the elementary step Ir(acac)(CO)* → Ir(CO)* + acac* over Ir(100) (acac: acetylacetonate) was studied in rev-vdW-DF2 (remark: the saddle is mainly another motion than the bond's breaking), where its Ir-O bond length in the transition state (breaking bond) equals 2.41 Å, its imaginary frequency of the transition state (magnitude, rigid slab) equals 50 cm^-1, its net atomic Bader charges summed over the adsorbate in the transition state equals -0.40 e and its zero-point vibrational energy correction to the forward reaction barrier equals -0.02 eV.